Simulation summary

According to rev-vdW-DF2, cyclo[CH2CH2CH2CH2CH2CH2CH2CH] adsorbed on Ru(0001) has a net QTAIM charge on the adsorbate of -0.23 e, a work function shift on adsorption at 1 adsorbate per 1.02 nm² of -1.13 eV and a highest harmonic vibrational frequency of the adsorbate of 2975 cm^-1. At the HSE06 at r2SCAN's lattice level, N on O's site next to interstitial Na in alpha-quartz SiO2 (space group P3221) (charge +1, C1 symmetry, local vibrational mode: the 2nd highest of 2, an asymmetric Si-N-Si stretch, in a phonon gap) (remark: its lab check passed, but had no case like this) shows a harmonic vibrational wavenumber of 1007 cm^-1. At the r2SCAN with HSE06 band edges level, manganese at an interstitial site in rutile (titanium(IV) oxide) (in the growth that favours it most, with chemical potentials relative to the elements of -0.65 eV for Mn) (remark: a lower state may be missing; an unsure finite-size correction; not checked against measurements) shows a formation energy at the VBM for charge state +7 of -10.27 eV. At the harmonic transition-state theory on r2SCAN+rVV10//rev-vdW-DF2 level, the decomposition of surface-bound CH₂CHO to surface-bound CH₂CO and hydrogen adatom on Ir(111) (remark: the same calculation in rev-vdW-DF2 missed its lab check on barriers) shows a 200 °C forward rate constant, log10(k/s⁻¹) of 12.5, a 300 °C forward rate constant, log10(k/s⁻¹) of 12.6, a 400 °C forward rate constant, log10(k/s⁻¹) of 12.6 and a log10 of the reverse rate constant in s⁻¹ at 300 °C, per site at unit coverages of 8.0. At the HSE06 (relaxed in HSE06) level, H_O in a-InGaZnO₄ (cooling rate 3 K/ps) (mean over sites, Fermi level at the conduction band minimum, against ½O2 and ½H2) (remark: a learned potential made the glass; not checked against measurements; some of its traps are shallow in r2SCAN, and may ionise in a larger cell) shows a ΔEf (charge -1) of 4.59 eV. According to PBEsol ΔSCF on r2SCAN+rVV10 geometries, a C atom (bonded to 3 F and C) of intact adsorbed CF3COOH on bare Si(100) p(2×2) surface with tilted dimers (coverage 0.85 per nm²) (remark: not checked against measurements; at best metastable, as a reacted form is lower; less sure, as electrons probably drifted into a level that the hole pulls down) has a C 1s core-level shift (CLS) from the line of C with bonds to 3 F and to C in gas-phase CF₃COOH of -2.39 eV. According to r2SCAN+rVV10//rev-vdW-DF2, the surface reaction Al(CH₃)₃Cl* + RhCl₂* ⟶ Al(CH₃)₂Cl* + Rh(CH₃)Cl₂* on the Al/Rh-terminated RhAl(110) slab (remark: this method puts whole depositions too far uphill; a pose with a barely broken bond is lower) has a reaction energy with each species adsorbed separately of -0.36 eV. At the r2SCAN meta-GGA level, hexagonal tantalum(III) nitride (space group P-6m2) (WC-type structure, in tension along [2-1-10], other stresses relaxed) shows a length of the most stretched Ta–N bond at 12.5% tensile strain of 2.325 Å, a length of the most stretched Ta–N bond at 15% tensile strain of 2.345 Å, a length of the most stretched Ta–N bond at 17.5% tensile strain of 2.366 Å, a length of the most stretched Ta–N bond at 20% tensile strain of 2.388 Å, a length of the most stretched Ta–N bond at 22.5% tensile strain of 2.409 Å and a length of the most stretched Ta–N bond at 25% tensile strain of 2.426 Å. According to DD-PBE0 on HSE06 geometries, a hafnium self-interstitial in baddeleyite-type hafnium(IV) oxide (charge +1, spin 1/2, about C1 symmetry, nucleus: Hf with 7 O at 2.04 to 2.25 Å, 5.26 Å from the atom with the most spin) has a spin-up minus spin-down electron count in the atom's Voronoi cell of 0.006 electrons. At the B2GP-PLYP-D3(BJ)//ωB97X-D3(BJ) level, WF₃Cl⁻ formation by electron attachment to gas-phase WF₄Cl with loss of a neutral fluorine atom (remark: not checked against measurements) shows a thermochemical onset at 0 K of 2.52 eV. At the RPBE//rev-vdW-DF2 level, NH₂* → NH* + H* on N/Ti-terminated TiN(100) (remark: not checked against measurements) shows a reaction energy with each species adsorbed separately of 1.09 eV. According to DFT (PBEsol), the Cu monomer on a monolayer of Ta strained pseudomorphically to Mo(110) (remark: not checked against measurements; the added element's arrangement is assumed) has a surface migration energy by the hopping mechanism, easiest direction of 0.298 eV. At the transition-state theory on ωB97M-V//r2SCAN+rVV10 level, the reaction [C5H7O2]* + Hf(OiPr)4 → OiPr* + [C5H7O2]Hf(OiPr)3 (Hf(OiPr)4 = tetraisopropoxohafnium) at a full inhibitor layer of acetylacetone (enol) (bound by Hacac + NH2* → C5H7O2* + NH3; 3.4 per nm²) on amorphous Si3N4 with 4.3 NH2 and 4.3 NH per nm² (1.16 nm² cell, gas at 10 Pa) (remark: not checked against measurements; crowded by its periodic images; from a constrained structure, not a true saddle; its edge-sharing tetrahedra may be unusually reactive; one patch of a glass that a learned potential made; the slab has a lower form; with estimated vibrations) shows a log10(k/s⁻¹) from the adsorbed state at 250 °C of -39.7.